Relaxed structures from a DFT study of a free-standing (-101) film of 8 cation layers cut from monoclinic (P21/c) ZrO2; with 5 H2O taken up on each face per 35 Å² cell

They can include metastable forms, forms that only their symmetry keeps from distorting, and reference structures, such as a clean host or a free molecule. Many lattices were held, and may come from another functional. Learned potentials proposed many of the starting structures, and made any amorphous part.

A film (20 H, 42 O and 16 Zr atoms), relaxed in r2SCAN+rVV10:
78
Lattice="5.2336 0 0 0 6.7597 0 0 0 36.1" pbc="T T F"
H 5.063 6.507 7.011
O 4.198 6.177 7.287
H 2.601 6.7 7.462
O 1.714 0.032 7.894
H 1.8 3.027 8.203
H 4.309 6.055 8.256
H 1.534 1.471 8.491
H 1.734 6.098 8.589
O 1.419 2.419 8.848
H 4.821 2.881 9.199
O 3.986 3.378 9.255
H 4.244 4.317 9.417
O 1.824 4.879 10.048
O 4.437 5.921 9.996
H 0.862 5.027 10.143
H 5.032 6.689 10.061
Zr 2.427 2.802 10.896
O 1.394 0.878 11.008
O 3.841 1.392 11.356
Zr 2.863 6.242 11.437
O 3.461 4.196 12.006
O 0.866 3.123 12.139
Zr 0.22 1.14 12.771
O 1.283 5.894 12.945
O 3.996 6.367 13.238
Zr 5.013 4.393 13.363
O 4.419 2.445 14.023
O 1.795 1.339 14.128
Zr 2.389 6.138 14.82
O 1.348 4.154 14.948
O 3.874 4.629 15.204
Zr 2.835 2.641 15.329
O 3.443 0.678 16.012
O 0.824 6.347 16.124
Zr 0.212 4.377 16.793
O 1.262 2.395 16.927
O 3.965 2.872 17.185
Zr 5.012 0.892 17.327
O 4.399 5.682 17.995
O 1.781 4.592 18.104
Zr 2.394 2.621 18.77
O 1.348 0.642 18.913
O 3.877 1.119 19.171
Zr 2.828 5.897 19.305
O 3.439 3.926 19.974
O 0.823 2.836 20.084
Zr 0.216 0.874 20.769
O 1.255 5.645 20.893
O 3.962 6.12 21.151
Zr 5.002 4.134 21.278
O 4.41 2.175 21.971
O 1.799 1.07 22.075
Zr 2.392 5.881 22.734
O 1.376 3.907 22.86
O 3.896 4.38 23.153
Zr 2.833 2.374 23.328
O 3.48 0.391 23.958
O 0.84 6.078 24.092
O 1.222 2.122 24.743
Zr 0.243 4.032 24.66
O 4.008 2.635 25.09
Zr 5.04 0.712 25.203
H 2.409 3.585 26.04
H 3.475 5.246 25.955
O 1.816 4.353 26.103
O 4.437 5.394 26.05
H 1.623 5.956 26.683
O 1.365 0.135 26.845
H 2.201 0.632 26.903
O 4.032 1.095 27.251
H 4.35 4.174 27.509
H 4.149 2.042 27.609
H 1.69 4.224 27.844
H 4.415 0.486 27.895
O 4.33 3.482 28.206
H 5.216 3.575 28.638
O 1.581 4.104 28.814
H 2.445 3.773 29.089

A film (20 H, 42 O and 16 Zr atoms), relaxed in r2SCAN+rVV10:
78
Lattice="5.2336 0 0 0 6.7597 0 0 0 35" pbc="T T F"
H 0.665 6.668 7.012
H 3.182 0.467 7.075
O 4.098 0.722 7.313
O 1.564 6.622 7.368
H 4.006 1.595 7.759
H 3.216 3.483 7.795
H 1.574 5.938 8.081
H 1.123 1.58 8.169
O 1.15 2.54 8.352
H 0.206 2.842 8.423
O 3.777 3.235 8.541
H 4.315 6.404 8.54
H 4.115 4.82 8.931
O 4.314 5.739 9.286
O 1.747 4.931 9.549
H 0.796 5.093 9.671
Zr 2.432 2.806 10.277
O 1.42 0.903 10.474
O 3.864 1.344 10.729
Zr 2.829 6.252 10.918
O 3.519 4.207 11.358
O 0.897 3.132 11.598
Zr 0.211 1.157 12.175
O 1.285 5.894 12.383
O 3.993 6.363 12.682
Zr 5.003 4.385 12.796
O 4.368 2.453 13.416
O 1.756 1.331 13.592
Zr 2.372 6.143 14.274
O 1.326 4.153 14.395
O 3.858 4.624 14.642
Zr 2.816 2.638 14.766
O 3.447 0.683 15.441
O 0.825 6.342 15.594
Zr 0.192 4.376 16.241
O 1.246 2.393 16.378
O 3.945 2.87 16.628
Zr 4.995 0.891 16.78
O 4.362 5.684 17.428
O 1.744 4.587 17.574
Zr 2.379 2.619 18.22
O 1.328 0.641 18.372
O 3.863 1.118 18.622
Zr 2.808 5.896 18.76
O 3.442 3.928 19.406
O 0.829 2.828 19.558
Zr 0.199 0.874 20.234
O 1.241 5.648 20.358
O 3.943 6.118 20.606
Zr 4.989 4.128 20.726
O 4.373 2.181 21.409
O 1.751 1.06 21.584
Zr 2.386 5.888 22.204
O 1.376 3.909 22.319
O 3.901 4.377 22.617
Zr 2.827 2.357 22.825
O 3.514 0.38 23.402
O 0.901 6.065 23.643
Zr 0.212 4.02 24.083
O 1.247 2.168 24.272
O 4.036 2.609 24.525
Zr 5.048 0.706 24.723
H 3.413 5.178 25.331
O 4.363 5.34 25.452
O 1.697 4.531 25.715
H 1.498 5.45 26.07
O 1.16 0.276 26.459
H 1.698 3.866 26.46
H 2.823 0.667 26.576
O 3.767 0.97 26.647
H 3.74 1.93 26.832
H 4.193 4.33 26.919
H 0.599 0.028 27.204
H 1.391 1.913 27.241
O 4.183 3.646 27.632
O 1.484 2.786 27.687
H 0.568 3.041 27.926
H 3.284 3.599 27.988

A film (20 H, 42 O and 16 Zr atoms), relaxed in r2SCAN+rVV10:
78
Lattice="5.2336 0 0 0 6.7597 0 0 0 35.2" pbc="T T F"
H 3.216 5.906 6.993
H 0.654 6.422 7.088
O 4.081 5.528 7.235
O 1.516 6.616 7.49
H 1.452 0.769 7.873
H 1.683 2.984 7.867
H 4.215 5.868 8.14
H 4.034 3.854 8.187
O 1.41 2.4 8.583
H 5.038 2.789 8.813
H 1.795 5.328 8.837
O 4.118 3.179 8.887
O 1.998 4.922 9.702
O 4.703 6.018 9.847
H 5.185 5.17 9.875
H 0.181 6.728 9.999
Zr 2.415 2.791 10.441
O 1.341 0.843 10.671
O 3.785 1.373 11.039
Zr 2.833 6.24 11.17
O 3.484 4.215 11.631
O 0.887 3.124 11.787
Zr 0.209 1.164 12.45
O 1.297 5.895 12.626
O 4.011 6.368 12.939
Zr 5.002 4.38 13.011
O 4.399 2.457 13.681
O 1.774 1.337 13.815
Zr 2.382 6.136 14.512
O 1.334 4.154 14.627
O 3.863 4.623 14.878
Zr 2.819 2.646 15.006
O 3.441 0.686 15.684
O 0.824 6.347 15.818
Zr 0.195 4.378 16.467
O 1.251 2.395 16.607
O 3.95 2.873 16.862
Zr 4.999 0.893 17.011
O 4.371 5.685 17.661
O 1.753 4.59 17.796
Zr 2.382 2.621 18.45
O 1.332 0.643 18.6
O 3.865 1.119 18.852
Zr 2.812 5.897 18.986
O 3.442 3.93 19.637
O 0.829 2.831 19.782
Zr 0.202 0.875 20.461
O 1.244 5.65 20.584
O 3.947 6.119 20.833
Zr 4.992 4.13 20.953
O 4.378 2.183 21.637
O 1.755 1.062 21.81
Zr 2.39 5.889 22.429
O 1.379 3.911 22.545
O 3.904 4.379 22.844
Zr 2.83 2.358 23.053
O 3.516 0.381 23.628
O 0.904 6.067 23.868
Zr 0.215 4.021 24.308
O 1.25 2.169 24.498
O 4.04 2.61 24.752
Zr 5.051 0.707 24.949
H 3.414 5.181 25.553
O 4.364 5.341 25.675
O 1.698 4.531 25.941
H 1.499 5.45 26.297
O 1.162 0.275 26.685
H 1.699 3.866 26.686
H 2.825 0.668 26.802
O 3.769 0.971 26.873
H 3.741 1.931 27.056
H 4.192 4.331 27.137
H 0.6 0.027 27.43
H 1.391 1.913 27.467
O 4.181 3.646 27.849
O 1.482 2.786 27.913
H 0.566 3.041 28.149
H 3.283 3.602 28.207
